DFT results

According to DD-RSH-CAM, interstitial Ta in YAG (Y3Al5O12) (Ia-3d) has a nearest-neighbour Ta–O distance, charge state 0 of 1.93 Å. At the HSE06 level, tantalum substituting for silicon (TaSi) in HfSiO4 (I41/amd) shows a nearest-neighbour Ta–O distance, charge state -4 of 1.95 Å, a Ta displacement from the ideal lattice site, charge state -4 of 0.46 Å, a nearest-neighbour Ta–O distance, charge state -5 of 2.00 Å and a Ta displacement from the ideal lattice site, charge state -5 of 0.50 Å. According to HSE06, a tantalum interstitial (Ta_{i}) in cubic Sc2O3 (Ia-3) has a nearest-neighbour Ta–O distance, charge state +5 of 1.95 Å, a nearest-neighbour Ta–O distance, charge state +4 of 1.99 Å, a nearest-neighbour Ta–O distance, charge state +3 of 2.04 Å, a nearest-neighbour Ta–O distance, charge state +2 of 2.13 Å, a nearest-neighbour Ta–O distance, charge state +1 of 2.15 Å and a nearest-neighbour Ta–O distance, charge state 0 of 2.19 Å.